| formula | symmetry | case | functional | remark | γ_surf [J/m^2] |
|---|---|---|---|---|---|
| ordered GaP0.8As0.2(010) surface | #8 | slab thickness = 3.9 Å | WC | doubtful: it includes the strain energy of another functional's geometry | 0.65 |
| wurtzite InSb(10-10) surface | #186 | slab thickness = 16.2 Å | DFT (LDA) | doubtful: it includes the strain energy of another functional's geometry | 0.45 |
| ordered Ge0.5Si0.5O2(010) surface | #65 | slab thickness = 12.3 Å | optB88-vdW | doubtful: it includes the strain energy of another functional's geometry | 1.30 |
| WTaO4(010) surface | #65 | slab thickness = 10.7 Å | DFT-PBEsol | doubtful: it includes the strain energy of another functional's geometry | 1.54 |